Calculated properties

Ta4VW [Pmmm, no. 47], 2:2 superlattice by r2SCAN → mean atomic volume 17 Å3/atom